Calculated properties

Task: estimate the r2SCAN meta-GGA result for Zr₂TiIn₃ (#65).
Answer: nearest neighbours (Zr–Ti) 3.05 Å and nearest neighbours (In–In) 3.06 Å

Task: estimate the r2SCAN+U+rVV10 result for FeTeCl₇ (#1).
Answer: nearest neighbours (Fe–Cl) 2.15 Å and nearest neighbours (Te–Cl) 2.32 Å